epsilon-Cu3Sn [Pmmn], (100) surface, 4.3 Å film
functional: r²SCAN
average nearest-neighbor distance: 2.597 Å
extent of the slab's atomic coordinates along the surface normal: 2.660 Å
smallest interatomic separation: 2.532 Å

orthorhombic LiGaSe2, Se-site Br (site 1 of 2), sublattice concentration 1/16
functional: PBEsol
total spin moment per cell: 0.991 Bohr magnetons
maximum atom-resolved spin moment: 0.198 Bohr magnetons